Simulation summary

When La₂Mo₃O₁₂ (C2/c, No. 15) is calculated with r2SCAN meta-GGA, the root-mean-square displacement of oxygen atoms along a at 298 K is 0.116 Å, the RMS atomic displacement (O, b axis, 298 K) is 0.121 Å and the rms displacement of O along c at 298 K is 0.116 Å.